Calculated properties

Y6Sn2ON (Fm-3m, no. 225)
functional: r²SCAN
permittivity at 633 nm (ε1): -5.2
permittivity at 633 nm (ε2): 6.0